DFT results

single W adatom on Ru(0001) covered by one pseudomorphic Pd layer | PBEsol (remark: not checked against measurements; functionals disagree on its spin; the added element's arrangement is assumed) | hopping diffusion barrier in the easiest direction: 0.249 eV | barrier for exchange with a surface atom: 0.919 eV